| Formula | Space group | Method | Result |
|---|---|---|---|
| K7O2I3 | Cmmm | r²SCAN+rVV10 | occupation n_3p per K atom 6.0; K 3p-band center vs. VBM (occupied states) -14.18 eV; occupation n_2p per O atom 5.4; O 2p-band center vs. VBM (occupied states) -0.51 eV; occupation n_5p per I atom 5.7; I 5p-band center vs. VBM (occupied states) -3.63 eV |
| beryllium diphosphide (BeP2) | P4_12_12, tetragonal | r2SCAN | electron effective mass for density of states calculations 1.8 m0; 300 K effective density of conduction-band states NC 6.1e+19 cm^-3; energy separation between the two lowest conduction bands 0.13 eV; effective mass of a hole (m*h) 0.62 m0; mh* (DOS) 1.6 m0; effective valence band density of states (300 K) 5.1e+19 cm^-3 |